{"formula": "the aqueous cleavage of the Si-Cl bond of SiH3-Cl by HF2⁻", "case": "3 further explicit waters, etchant at 1 mol/L, associative path", "xc": "DLPNO-CCSD(T)/CBS//B3LYP-D4 plus ωB97M-V/SMD solvation", "remark": "this method missed its lab check; the change with temperature is unreliable; rough, as its top isn't a saddle", "per-bond log10 TST rate (rate in s⁻¹) for 1 M etchant at T = 80 °C": 7.8}
{"formula": "beta-MoSi2", "sg": "P6222", "case": "interstitial N", "xc": "r²SCAN", "remark": "this charge state isn't settled; may be far off, from a poor partition", "Bader charge on N for defect charge state q = -3 [e]": -2.39}
{"formula": "cubic elemental silver", "sg": "Fm-3m", "case": "substitutional Zr impurity", "xc": "PBEsol + defect scattering theory", "residual resistivity per atomic percent in the dilute limit [μΩ cm per at.%]": 13.6}
{"formula": "TiAl", "sg": "P4/mmm", "case": "free-standing 1.02 nm thick (001) film, indices of the four-atom cell, 5 atomic layers, both faces Al-terminated, 300 K, current along [1-10]", "xc": "PBEsol on rescaled r2SCAN geometries", "remark": "not checked against measurements", "ballistic electrical conductance per unit width with a rigid -0.2 eV shift of the Fermi level [G₀/nm]": 11.2, "ballistic electrical conductance per unit width with a rigid -0.1 eV shift of the Fermi level [G₀/nm]": 11.9, "ballistic electrical conductance per unit width with a rigid +0.1 eV shift of the Fermi level [G₀/nm]": 6.38, "ballistic electrical conductance per unit width with a rigid +0.2 eV shift of the Fermi level [G₀/nm]": 4.40}
{"formula": "amorphous SiO2 with 4.1 OH per nm², carrying the product of O-H* + Ru(EtCp)(dmpd) → O-Ru(EtCp)* + Hdmpd", "case": "reaction Ru(EtCp)* + H2 → RuH* + EtCpH, lateral cell area: 1.45 nm²", "xc": "r2SCAN+rVV10", "remark": "a structure isn't fully relaxed; one patch of a glass that a learned potential made; the precursor's own reaction is doubtful; the reference surface isn't in its lowest form; the reference surface relaxed to a lower form; the slab has a lower form", "Ru–H bond length of the newly formed bond in the product [angstrom]": 1.56}
{"formula": "the gas-phase reaction Se(tBu)2 → SeH(tBu) + Me2C=CH2", "xc": "ωB97M-V//PBE0-D3(BJ)", "remark": "not checked against measurements", "HTS − H_reactants at 298 K, single step [kJ/mol]": 228.9, "Gibbs free energy of activation at 298 K and 1 bar (one step) [kJ/mol]": 220, "Gibbs free energy of activation at 500 K and 1 bar (one step) [kJ/mol]": 215, "Gibbs free energy of activation at 700 K and 1 bar (one step) [kJ/mol]": 211}
{"formula": "surface reaction N(CH3)2(ads) + H2O(ads) → HN(CH3)2(ads) + OH(ads) on Mo(321)", "xc": "harmonic transition-state theory on rev-vdW-DF2", "remark": "this method missed its lab check on barriers", "log10 of the forward reaction rate per site in s⁻¹ at unit coverages and 200 °C": 6.7, "log10 of the forward reaction rate per site in s⁻¹ at unit coverages and 300 °C": 7.6, "log10 of the forward reaction rate per site in s⁻¹ at unit coverages and 400 °C": 8.2, "lg(k_rev/s⁻¹) at 300 °C, site-normalised, unit coverages": 3.9}
{"formula": "V_O + N near the interface of a-Al2O3 on a-InGaZnO4", "case": "1.6 angstroms inside the InGaZnO4 (amorphous) from interface 2", "xc": "HISS", "remark": "one site in one model; not checked against measurements", "energy released on binding a free N atom, with the defect in charge state 0 both before and after [eV]": 3.70, "binding energy of N relative to a free N atom (positive if bound), Fermi level at the CBM of amorphous InGaZnO4 [eV]": 4.98}
{"formula": "4H-carborundum", "case": "Au in an interstitial position, net magnetization 1 μB (q = +2), 0 μB (q = +1), metastable geometry for q = +1", "xc": "DD-r2SCAN", "remark": "such barriers missed their lab check, and real ones can be far lower", "Marcus barrier height for hole trapping at the defect with charge +1 [eV]": 0.08}
{"formula": "InGaZnO4 quenched into the amorphous state at 270 K ps⁻¹", "case": "Ga atom (bonded to 5 O; 3.76 Å from the defect) at interstitial H (charge -1; as a hydroxyl; nearest metals Ga at 2.5 Å, In at 2.7 Å, Zn at 3.0 Å, In at 3.4 Å and In at 3.5 Å)", "xc": "HSE06 on r2SCAN geometries", "remark": "such values missed their lab check; a learned potential made the glass; it may ionize in a larger cell; metals trap two of the electrons, and in HSE06 such forms are almost never as stable as charge +1", "C_Q (e²qQ/h) of ⁷¹Ga [MHz]": -7.7}
{"formula": "Σ11 (77-1)/(-5-57)[1-10] asymmetric tilt grain boundary in rock-salt MgO", "xc": "GGA-PBEsol", "remark": "not checked against measurements", "grain boundary energy [J m⁻²]": 2.316}
{"formula": "strontium- and silicon-codoped wurtzite AlN, with 12.5% and 12.5% of cation sites occupied, respectively", "case": "fully relaxed, single Al36Sr6Si6N48 SQS", "xc": "r2SCAN+rVV10", "N effective coordination number": 3.4, "average bond length of N [angstrom]": 1.877}